DFT results

[PBEsol] Se8 Sn2 W1 Zr1 (space group C2/m): ΔEf = -0.53 eV/atom